Simulation summary

crystal, case, theory, remark, result
AlHCl(ads) → AlCl(ads) + H(ads) on Al-terminated RuAl(100), -, harmonic transition-state theory on r²SCAN+rVV10//rev-vdW-DF2, the same calculation in rev-vdW-DF2 missed its lab check on barriers, log10 k_f(200 °C) in s⁻¹ 1.0; log10 k_f(300 °C) in s⁻¹ 3.1; log10 k_f(400 °C) in s⁻¹ 4.6; log10 of the backward rate constant in site⁻¹ s⁻¹ at 300 °C and unit coverages 10.1
"native oxide of tungsten, modeled as amorphous WO₃ with 4.1 OH per nm²", "(cyclopentadienyl)trimethoxohafnium adsorbed, 1.46 nm² slab cell, gas phase at 10 Pa", transition-state theory on r²SCAN+rVV10, not checked against measurements; a structure isn't fully relaxed; one patch of a glass that a learned potential made; the adsorbed molecule has a nearly broken bond, "log10(equilibrium coverage) of the molecularly adsorbed species at 250 °C, as a fraction of sites and with reactions neglected -0.6"